Computed values

Formula & Symmetry & Case & Functional & Result & measured \\
\hline
GdO2 & C2/m & N substituting for O (4-fold site), 1 in 16 & DFT (PBEsol) & lattice constant a 6.583 Å; lattice constant b 3.864 Å; lattice constant c 6.280 Å; mean distance from the doped site to its 4 nearest neighbours 2.281 Å; change in volume per atom 0.309 % & - \\
TiCu3O4 & P2/m & - & r2SCAN meta-GGA & lattice constant a 5.461 Å; lattice constant b 2.954 Å; lattice constant c 5.987 Å & - \\
LaNi9In2 & P4/mbm & - & r2SCAN meta-GGA & lattice constant a 8.239 Å; lattice constant c 4.869 Å; density 9.012 g/cm³; mean distance to the nearest neighbour 2.499 Å; shortest distance between two atoms 2.371 Å & a = 8.339, c = 4.877 Å (YNi9In2 type) \\
Sn6Ge5Si & P3m1 & - & r2SCAN meta-GGA & lattice constant a 4.304 Å; lattice constant c 21.44 Å & - \\
GaAlSeS & P-3m1 & - & r²SCAN+D3(BJ) & lattice constant a 3.659 Å; lattice constant c 15.98 Å & - \\
Ta6SbAs8P3 & Cm & far pair & r2SCAN meta-GGA & lattice constant a 9.359 Å; lattice constant b 10.27 Å; lattice constant c 13.47 Å; shortest distance between the two Sb atoms 5.035 Å & - \\
MgHfBi & - & (100)-oriented film, about 11 Å thick ({110} on the underlying tetragonal axes) & DFT (PBEsol) & lattice constant a 4.331 Å; lattice constant b 7.497 Å; mean distance to the nearest neighbour 2.983 Å; height between the outermost atoms 9.165 Å & - \\
Ge5Si & P21 & - & HSE06 hybrid DFT & lattice constant a 5.889 Å; lattice constant b 6.987 Å; lattice constant c 5.901 Å; density 5.352 g/cm³; mean distance to the nearest neighbour 2.447 Å; β of the conventional cell 90.11 ° & - \\
BaPd2PSb & Fmmm & - & r2SCAN meta-GGA & lattice constant a 6.477 Å; lattice constant b 6.480 Å; lattice constant c 21.19 Å & - \\
Ti2IrPdCu2Al2 & P-4m2 & substitutional Li on the Pd site, 1 in 4 & r2SCAN meta-GGA & lattice constant a 4.288 Å; lattice constant c 6.106 Å; mean distance from the doped site to its 8 nearest neighbours 2.640 Å; change in volume per atom -0.248 % & - \\
Cr8N & P42/mnm & - & r2SCAN meta-GGA & lattice constant a 8.280 Å; lattice constant c 2.838 Å & - \\
GdNi2 & Fd-3m & La substituting for Gd, 1 in 8 & DFT (PBEsol) & lattice constant a 7.096 Å; mean distance from the doped site to its 16 nearest neighbours 2.997 Å; change in volume per atom 0.821 % & - \\
Mg3Ir2ZnSi2 & P3m1 & substitutional Cu on the Mg site (next to 4 Ir, 4 Mg and 3 Si), 1 in 12 & r2SCAN meta-GGA & lattice constant a 4.113 Å; lattice constant c 8.661 Å; mean distance from the doped site to its 11 nearest neighbours 2.716 Å; change in volume per atom -1.042 % & - \\
HfGe2 & C2/c & - & r2SCAN meta-GGA & lattice constant a 3.786 Å; lattice constant b 15.05 Å; lattice constant c 3.748 Å & - \\
HfO2 (hafnium oxide) & Pca2_1 & substitutional In on the Hf site, 1 in 8 & r2SCAN meta-GGA & lattice constant a 5.233 Å; lattice constant b 5.067 Å; lattice constant c 5.101 Å; mean distance from the doped site to its 7 nearest neighbours 2.231 Å; change in volume per atom 1.308 % & - \\
PtPdSi2 & Pmc21 & Ge substituting for Si (next to 2 Pd, 4 Pt and 2 Si), 12.5% Ge & r2SCAN meta-GGA & lattice constant a 3.554 Å; lattice constant b 6.064 Å; lattice constant c 5.619 Å; mean distance from the doped site to its 8 nearest neighbours 2.649 Å; change in volume per atom 1.244 % & - \\